Task: estimate the r²SCAN+rVV10 result for electron self-trapping in pentacene (P2_1, monoclinic) (remark: no self-trapped carrier was found).
Answer: self-trapping energy EST 0.00 eV

Task: estimate the r²SCAN+rVV10 result for a self-localized hole in Zn4(P2S6)3 (C2/m, monoclinic).
Answer: self-trapping energy EST 0.06 eV, level energy relative to the VBM (E − E_VBM) 0.54 eV and energy cost of the lattice distortion 0.48 eV

Q: What does r²SCAN give for a self-localized hole in MgPdPt2O6 (Cmmm, orthorhombic) (remark: no self-trapped carrier was found)?
A: The self-trapping energy EST is 0.00 eV.

Task: estimate the r²SCAN result for a self-trapped electron in Sr2CrN3 (P-1) (remark: no self-trapped carrier was found).
Answer: self-trapping energy EST 0.00 eV

Q: What does r²SCAN give for a self-localized hole in Ba3AlF9 (Pnma, orthorhombic)?
A: The self-trapping energy EST is 1.40 eV, the level energy relative to the VBM (E − E_VBM) is 3.56 eV, the energy cost of the lattice distortion is 2.16 eV and the hopping barrier is 0.68 eV.

Q: What does r²SCAN+rVV10 give for a self-localized hole in AgP15 (P-1, triclinic) (remark: no self-trapped carrier was found)?
A: The self-trapping energy EST is 0.00 eV.

Q: What does r²SCAN give for a self-localized hole in α-Al4SiC4 (remark: no self-trapped carrier was found)?
A: The self-trapping energy EST is 0.00 eV.

Q: What does r²SCAN+rVV10 give for electron self-trapping in CuGa3As2Te2 (P-4m2, tetragonal) (remark: no self-trapped carrier was found)?
A: The self-trapping energy EST is 0.00 eV.

Task: estimate the r²SCAN result for electron self-trapping in lanthanum selenite (Pnma, orthorhombic).
Answer: self-trapping energy EST 1.40 eV, trap level below the conduction band edge 3.63 eV, energy cost of the lattice distortion 2.23 eV and hopping barrier 0.91 eV

Q: What does r²SCAN+rVV10 give for a self-trapped electron in W2MoSe2S4 (P-6m2) (remark: no self-trapped carrier was found)?
A: The self-trapping energy EST is 0.00 eV.

Q: What does r²SCAN+rVV10 give for a self-trapped electron in C16H14CuIN2S3 (P-1)?
A: The self-trapping energy EST is 0.06 eV, the trap level below the conduction band edge is 0.29 eV and the energy cost of the lattice distortion is 0.23 eV.

Task: estimate the r²SCAN result for electron self-trapping in Ge2SiO6 (C2/c, monoclinic).
Answer: self-trapping energy EST 0.04 eV, trap level below the conduction band edge 2.36 eV, energy cost of the lattice distortion 2.32 eV and hopping barrier 0.04 eV

Task: estimate the r²SCAN result for electron self-trapping in Ba2SrWO6 (C2/m, monoclinic).
Answer: self-trapping energy EST 0.21 eV, trap level below the conduction band edge 1.14 eV and energy cost of the lattice distortion 0.93 eV

Q: What does r²SCAN+rVV10 give for a self-trapped hole in gamma-GaSe (R3m) (remark: no self-trapped carrier was found)?
A: The self-trapping energy EST is 0.00 eV.

Task: estimate the r²SCAN result for a self-localized hole in barium azide (P2_1/m, monoclinic).
Answer: self-trapping energy EST 0.73 eV, level energy relative to the VBM (E − E_VBM) 1.95 eV, energy cost of the lattice distortion 1.22 eV and hopping barrier 0.11 eV

Q: What does r²SCAN give for a self-localized hole in ordoñezite (zinc antimonate)?
A: The self-trapping energy EST is 0.23 eV, the level energy relative to the VBM (E − E_VBM) is 1.10 eV, the energy cost of the lattice distortion is 0.87 eV and the hopping barrier is 0.08 eV.

Task: estimate the r²SCAN+rVV10 result for a self-localized hole in SnGe7Te8 (R3m, rhombohedral) (remark: no self-trapped carrier was found).
Answer: self-trapping energy EST 0.00 eV

Q: What does r²SCAN give for a self-localized hole in Sr3B6O11F2 (P2_1, monoclinic)?
A: The self-trapping energy EST is 1.10 eV, the level energy relative to the VBM (E − E_VBM) is 2.71 eV and the energy cost of the lattice distortion is 1.61 eV.

Task: estimate the r²SCAN result for electron self-trapping in CsAu2F7 (C2/c, monoclinic).
Answer: self-trapping energy EST 0.93 eV, trap level below the conduction band edge 2.01 eV, energy cost of the lattice distortion 1.08 eV and hopping barrier 0.39 eV

Q: What does r²SCAN give for electron self-trapping in SrMgB2O5 (P2_1/c, monoclinic)?
A: The self-trapping energy EST is 0.75 eV, the trap level below the conduction band edge is 3.27 eV, the energy cost of the lattice distortion is 2.52 eV and the hopping barrier is 0.75 eV.

Q: What does r²SCAN+rVV10 give for a self-trapped electron in h-BN (P63/mmc) (remark: The perfect crystal gains by a distortion that a defect or a carrier set off in another calculation, so it is probably unstable at 0 K, and these numbers are for the undistorted form; no self-trapped carrier was found)?
A: The self-trapping energy EST is 0.00 eV.

Q: What does r²SCAN give for electron self-trapping in Cu2GaAlSe2S2 (C2, monoclinic) (remark: no self-trapped carrier was found)?
A: The self-trapping energy EST is 0.00 eV.

Task: estimate the r²SCAN result for a self-localized hole in SrO3 (Aea2, orthorhombic).
Answer: self-trapping energy EST 0.87 eV, level energy relative to the VBM (E − E_VBM) 2.12 eV, energy cost of the lattice distortion 1.25 eV and hopping barrier 0.42 eV

Q: What does r²SCAN+rVV10 give for electron self-trapping in BaYAgSe3 (Cmcm, orthorhombic) (remark: no self-trapped carrier was found)?
A: The self-trapping energy EST is 0.00 eV.